an optimally tuned hybrid (PBE-based, with a spin-orbit correction) predicts that Pb3P4O13 (P1) has a calculated band gap indirectness (E_dir − Eg) from the optimally tuned hybrid of 0.09 eV.
an optimally tuned hybrid (PBE-based, with a spin-orbit correction) gives Li3Ti3Ta5Ir8Si8 (Amm2) a calculated band gap indirectness (E_dir − Eg) from the optimally tuned hybrid of 0.22 eV.
an optimally tuned hybrid (PBE-based, with a spin-orbit correction) predicts that Ca2YMoO5N (Cmc21) has a calculated band gap indirectness (E_dir − Eg) from the optimally tuned hybrid of 0.13 eV.
an optimally tuned hybrid (PBE-based, with a spin-orbit correction) gives CaHgMo2O8 (I-4) a calculated band gap indirectness (E_dir − Eg) from the optimally tuned hybrid of 0.05 eV.
an optimally tuned hybrid (PBE-based, with a spin-orbit correction) predicts that HgAl2S4 (P-42c) has a calculated band gap indirectness (E_dir − Eg) from the optimally tuned hybrid of 0.18 eV.